First-principles data

## monoclinic PdTiSe2 (space group C2/m)
hybrid DFT (HSE06) results
calculated VBM–CBM gap: 1.12 eV

## orthorhombic KNa2Sn2Cl7 (space group Imm2)
hybrid DFT (HSE06) results
calculated VBM–CBM gap: 2.50 eV

## trigonal CsCoIO6 (space group P312)
hybrid DFT (HSE06) results
calculated VBM–CBM gap: 3.11 eV

## Hf4AgIn3 (space group I4/mmm)
DFT (r2SCAN) results
calculated VBM–CBM gap: 0.00 eV

## monoclinic Fe2VTe3 (space group P2_1/m)
hybrid DFT (HSE06) results
calculated VBM–CBM gap: 0.00 eV

## orthorhombic BaAg4Se3 (space group Cmcm)
hybrid DFT (HSE06) results
calculated VBM–CBM gap: 0.81 eV

## triclinic C14H15N5S (space group P-1)
hybrid DFT (HSE06) results
calculated VBM–CBM gap: 2.20 eV

## tetragonal SrY2Pd3 (space group P4/mmm)
DFT (r2SCAN) results
calculated VBM–CBM gap: 0.00 eV

## rhombohedral YAgO2 (space group R-3m)
GW (G0W0 from r2SCAN) results
calculated VBM–CBM gap: 4.29 eV

## monoclinic copper dibromide (space group C2/m)
r2SCAN+rVV10 results
calculated VBM–CBM gap: 0.32 eV

## C12H8F2OS (space group P-1)
r2SCAN+rVV10 results
calculated VBM–CBM gap: 3.10 eV

## monoclinic Ac3Mn2PuN6 (space group C2/m)
hybrid DFT (HSE06) results
calculated VBM–CBM gap: 0.60 eV